DFT results

Within r²SCAN, a Ga3Al2As5(10-2) slab (C2, monoclinic) is found to have a surface energy per unit area of 0.78 J/m^2.
a Nb5TcNi2B6(101) slab (Cm, monoclinic) (treated as non-magnetic) was studied in r²SCAN, where its surface energy per unit area equals 3.31 J/m^2.
a PaTa2B3O12(116) slab (I4_1/amd, tetragonal) was studied in r²SCAN, where its surface energy per unit area equals 0.66 J/m^2.
a CdGa4As2Se4(130) slab (C222, orthorhombic) was studied in r²SCAN+rVV10, where its surface energy per unit area equals 0.67 J/m^2.
a La3Cu3BiSb3(0001) slab (R3m, rhombohedral) was studied in r²SCAN, where its surface energy per unit area equals 0.47 J/m^2.
Within GGA-PBEsol, a RuBeP(001) slab (Pnma, orthorhombic) (remark: perhaps lowered by a distortion) is found to have a surface energy per unit area of 0.57 J/m^2.
a ZnO(001) slab (Pnma, orthorhombic) was studied in r²SCAN+rVV10, where its surface energy per unit area equals 0.83 J/m^2.
Within r²SCAN, the (103) surface of ZnTa2O6 (P42/mnm) is found to have a surface energy per unit area of 1.24 J/m^2.
an Al4W3Re2O21(101) slab (Pc, monoclinic) was studied in r²SCAN (remark: perhaps lowered by a distortion), where its surface energy per unit area equals 1.03 J/m^2.
Within r²SCAN, a NaTaO3(11-23) slab (R3c, rhombohedral) is found to have a surface energy per unit area of 1.34 J/m^2.
Within r²SCAN+rVV10, the (101) surface of Ba4PdSb2 (I-42d) (remark: may be polar) is found to have a surface energy per unit area of 0.67 J/m^2.
Within r²SCAN, the (10-2) surface of Fe3Ni3B2 (P21) is found to have a surface energy per unit area of 2.56 J/m^2.